Within r2SCAN+D3(BJ), MgHfSi₂O₇ (space group C2) is found to have a heat of formation of -3.3 eV/atom.
Within LDA, TiNbAl₆ (space group C2/m) is found to have a heat of formation of -0.4 eV/atom.
TaMoSSe₃ (space group P3m1) was studied in PBE+D3(BJ), where its heat of formation equals -0.8 eV/atom.
ordered SrHf₀.₅Ti₀.₅O₃ (space group P4/mmm) was studied in PW91, where its heat of formation equals -3.4 eV/atom.
ZrPtPd₂Ge₂ (space group P2/m) was studied in AM05 (remark: doubtful: it includes the strain energy of another functional's geometry), where its heat of formation equals -0.5 eV/atom.
CoRhAl₂ (space group P4/mmm) was studied in PBEsol, where its heat of formation equals -0.8 eV/atom.
Within optB86b-vdW, ordered Ga₁.₅Al₀.₅O₃ (space group R3) (remark: doubtful: it includes the strain energy of another functional's geometry) is found to have a heat of formation of -2.4 eV/atom.
Within PET-MAD-S 1.6 (machine-learned potential), CsKTeCl₆ (space group F4̄3m) is found to have a heat of formation of -1.5 eV/atom.
Sn3HgSe4 (space group R-3m) was studied in PBEsol, where its heat of formation equals -0.4 eV/atom.
Ca₃Fe₂Ge₄O₁₄ (space group P321) was studied in PBE+U, where its heat of formation equals -2.4 eV/atom.
IrPdNi₂Si₄ (space group Pm) was studied in PBE (remark: doubtful: it includes the strain energy of another functional's geometry), where its heat of formation equals -0.5 eV/atom.
Within LDA, ordered In₀.₅Al₀.₅N (space group R3̄m) is found to have a heat of formation of -0.7 eV/atom.
Y₃ScO₆ (space group R3) was studied in PBEsol, where its heat of formation equals -3.6 eV/atom.
In experiments on SiO2 (alpha, P3121), the formation enthalpy is -3.1471 eV/atom (298 K). fluorite-type silica was studied in PBE, where its heat of formation equals -1.5 eV/atom.
Within PBEsol, ordered Mg₂Cd₀.₅Zn₀.₅As₂ (space group Pm) is found to have a heat of formation of -0.4 eV/atom.
Within WC, InAlTe₃ (space group R3̄) is found to have a heat of formation of -0.3 eV/atom.
Within LDA, SnGe₂O₆ (space group C2) (remark: doubtful: it relaxed to a cell whose proportions differ from the given one's by over 8%) is found to have a heat of formation of -1.7 eV/atom.
Within LDA, VZrCN (space group P4/mmm) (remark: doubtful: it includes the strain energy of another functional's geometry) is found to have a heat of formation of -1.0 eV/atom.
MnGa (space group P2₁3) was studied in PBE, where its heat of formation equals 0.0 eV/atom.
Within LDA, B₄N₃As (space group P6̄m2) is found to have a heat of formation of 0.0 eV/atom.
Li₂VSe₂ (space group Fmm2) was studied in PBE (remark: doubtful: it includes the strain energy of another functional's geometry), where its heat of formation equals -0.8 eV/atom.
Within PBE+D3(BJ), Cs2Pb2Cl3I3 (space group Pmmm) (remark: doubtful: it includes the strain energy of another functional's geometry) is found to have a heat of formation of -1.4 eV/atom.
Mg₂Co₃Ni₃C₂ (space group P4̄m2) was studied in LDA (remark: doubtful: it includes the strain energy of another functional's geometry), where its heat of formation equals -0.2 eV/atom.
Within PET-OMat-S (machine-learned potential), Zr2TaCo3 (space group Cm) is found to have a heat of formation of -0.1 eV/atom.
Within PBEsol, ordered Ba₀.₅Sr₀.₅TiO₃ (space group P4/mmm) (remark: doubtful: it includes the strain energy of another functional's geometry) is found to have a heat of formation of -3.2 eV/atom.
In3P2Sb (space group P3m1) was studied in rSCAN (remark: doubtful: it includes the strain energy of another functional's geometry), where its heat of formation equals -0.3 eV/atom.
AlB₇As₈ (space group Imm2) was studied in PBE+D3(BJ), where its heat of formation equals 0.5 eV/atom.
In the lab, RuSi (phase not stated) shows a formation enthalpy of -84.5 kJ/mol (298 K). Within r²SCAN, CsCl-type ruthenium monosilicide (space group Pm3̄m) is found to have a heat of formation of -0.6 eV/atom.
Within MACE-MPA-0 (machine-learned potential), ScB₇P₈ (space group Imm2) (remark: doubtful: it includes the strain energy of another functional's geometry) is found to have a heat of formation of 0.2 eV/atom.
Experimentally, V2O4 (α, P21/c) has a formation enthalpy of -341.1 kcal/mol, or -2.465 eV/atom (298 K). B-phase vanadium dioxide was studied in AM05 (remark: doubtful: it includes the strain energy of another functional's geometry), where its heat of formation equals -2.4 eV/atom.
AlB₃As₄ (space group P6̄m2) was studied in PBE+D3(BJ), where its heat of formation equals 0.7 eV/atom.
B₂PSb (space group P3m1) was studied in RPBE, where its heat of formation equals 0.2 eV/atom.